DFT results

GGA-PBEsol run on NbAuAl2 in P4/mmm, +2% biaxial strain in the (100) plane finished: volume = 16.2 Å³/atom